Computed values

| Crystal | Case | Theory | Remark | Gibbs energy barrier at 25 °C (largest rise from the reactants or any minimum reached first) [kJ/mol] | Log10 of the Eyring rate per bond in s⁻¹ (25 °C, 1 mol/L of etchant) |
|---|---|---|---|---|---|
| aqueous etch step in which H3PO4 breaks the Si-N bond of Si(NH2)2-NH in silicon nitride modeled as the ring cluster Si(NH2)2NH(SiH2NH)3 | associative pathway, 3 additional explicit waters, etchant concentration 1 mol/L | ωB97M-V/C-PCM//B3LYP-D4 | this method missed its lab check; ωB97M-V's Si-N barriers are far below those from measured etch rates | 37.2 | 6.3 |